First-principles data

RPBE on r2SCAN geometries gives sodium diffusion via vacancies in NbAl₃ in I4/mmm, No. 139 (on Al's site, paired with a vacancy of Al) (remark: the same calculation in r2SCAN missed its lab check; an upper bound) an activation energy for diffusion with a frozen-in vacancy concentration of 1.30 eV.
optB86b-vdW on r2SCAN geometries gives iron diffusion via vacancies in OsAl in Pm3̄m, No. 221 (on Al's site, paired with a vacancy of Al) (remark: the same calculation in r2SCAN missed its lab check) an activation energy for diffusion with a frozen-in vacancy concentration of 4.07 eV.